Simulation summary

crystal & case & functional & remark & result \\
\hline
a-InGaZnO4 (cooling rate 270 K/ps) & O atom (bonded to 1 In, 1 Ga and 1 Zn; 3.19 Å from the defect) at interstitial H (charge +1; as a hydroxyl; nearest metals Ga at 2.5 Å, Zn at 2.5 Å, Ga at 2.7 Å, Ga at 3.4 Å and In at 3.4 Å) & r2SCAN & such values missed their lab check; a learned potential made the glass & quadrupole coupling C_Q of ¹⁷O 5.26 MHz; field-gradient asymmetry η 0.32 \\
amorphous 2:1:1 indium-gallium-zinc oxide & O atom (bonded to 3 In and 1 Zn; 3.50 Å from the defect) at interstitial H (charge -1; as H on metal; nearest metals Zn at 1.6 Å, Ga at 1.8 Å, In at 3.0 Å, In at 3.2 Å and Zn at 3.3 Å) & LAK on r2SCAN geometries & such values missed their lab check; a learned potential made the glass; usually not the lowest form at this charge; the sign means little, as η is near 1 & quadrupole coupling C_Q of ¹⁷O 1.65 MHz \\
amorphous 3:1:1 indium-gallium-zinc oxide & O atom (bonded to 4 In; 3.40 Å from the defect) at interstitial H (charge +1; as a hydroxyl; nearest metals In at 2.5 Å, In at 2.8 Å, In at 2.9 Å, In at 3.1 Å and In at 3.1 Å) & r2SCAN & such values missed their lab check; a learned potential made the glass & quadrupole coupling C_Q of ¹⁷O 2.22 MHz; field-gradient asymmetry η 0.89 \\
amorphous 2:2:1 indium-gallium-zinc oxide & O atom (bonded to 1 Ga and 2 Zn at 1.82 to 1.97 Å), non-defective cell, melt-quench realization 6 & r2SCAN with semicore states & such values missed their lab check; a learned potential made the glass & quadrupole coupling C_Q of ¹⁷O 4.42 MHz \\
a-Ga-Zn-O (cation ratio Ga:Zn = 5:1) & O atom (bonded to 3 Ga; 2.93 Å from the defect) at an O vacancy (charge +2; the missing O was bonded to 3 Ga; nearest metals Ga at 2.3 Å, Ga at 2.3 Å, Ga at 2.6 Å, Ga at 2.8 Å and Ga at 3.5 Å) & r2SCAN & such values missed their lab check; a learned potential made the glass & quadrupole coupling C_Q of ¹⁷O 6.39 MHz; field-gradient asymmetry η 0.32 \\
amorphous In-Zn oxide (In:Zn = 1:3) & O atom (bonded to 2 In and 2 Zn at 1.98 to 2.18 Å), defect-free, quenched sample 2 & LAK on r2SCAN geometries & such values missed their lab check; a learned potential made the glass & quadrupole coupling C_Q of ¹⁷O 3.10 MHz \\
amorphous 4:1:1 indium-gallium-zinc oxide & O atom (bonded to 2 In and 2 Zn; 1.69 Å from the defect) at interstitial H (charge -1; as a hydroxyl; nearest metals In at 2.3 Å, Zn at 2.4 Å, In at 2.5 Å, Zn at 2.5 Å and In at 2.7 Å) & LAK on r2SCAN geometries & such values missed their lab check; a learned potential made the glass; it may ionize in a larger cell; metals trap two of the electrons, and in HSE06 such forms are almost never as stable as charge +1 & quadrupole coupling C_Q of ¹⁷O -2.14 MHz \\
amorphous 3:2:1 indium-gallium-zinc oxide & O atom (bonded to 2 In, 1 Ga and 1 Zn; 3.49 Å from the defect) at interstitial H (charge -1; as H on metal; nearest metals In at 1.9 Å, In at 2.0 Å, Ga at 2.8 Å, Ga at 3.0 Å and In at 3.5 Å) & LAK on r2SCAN geometries & such values missed their lab check; a learned potential made the glass; the structure isn't a minimum in HSE06; usually not the lowest form at this charge & quadrupole coupling C_Q of ¹⁷O 3.39 MHz \\
amorphous In-Ga-Zn oxide (In:Ga:Zn = 1:2:1) & O atom (bonded to 2 In and 1 Ga; 3.64 Å from the defect) at interstitial H (charge -1; as a hydroxyl; nearest metals Ga at 2.4 Å, In at 2.5 Å, Ga at 3.0 Å, In at 3.3 Å and Ga at 3.3 Å) & LAK on r2SCAN geometries & such values missed their lab check; a learned potential made the glass; metals trap two of the electrons, and in HSE06 such forms are almost never as stable as charge +1; includes a lasting rearrangement of the glass & quadrupole coupling C_Q of ¹⁷O 5.09 MHz \\
amorphous In-Ga-Zn oxide (In:Ga:Zn = 2:1:3) & O atom (bonded to 2 In and 1 Zn; 3.03 Å from the defect) at an O vacancy holding two H (charge +2; as one H on metal and a hydroxyl; the missing O was bonded to 1 In and 2 Zn; nearest metals Zn at 1.9 Å, In at 2.2 Å, Zn at 2.4 Å, In at 3.1 Å and Zn at 3.6 Å) & r2SCAN & such values missed their lab check; a learned potential made the glass & quadrupole coupling C_Q of ¹⁷O 5.84 MHz; field-gradient asymmetry η 0.20 \\
amorphous 1:1:2 indium-gallium-zinc oxide & O atom (bonded to 1 In, 1 Ga and 2 Zn; 3.65 Å from the defect) at an O vacancy holding one H (charge +1; as H on metal; the missing O was bonded to 1 In and 2 Zn; nearest metals Zn at 1.8 Å, Zn at 1.9 Å, In at 2.8 Å, Zn at 2.8 Å and Zn at 3.3 Å) & r2SCAN & such values missed their lab check; a learned potential made the glass & quadrupole coupling C_Q of ¹⁷O -3.08 MHz; field-gradient asymmetry η 0.55 \\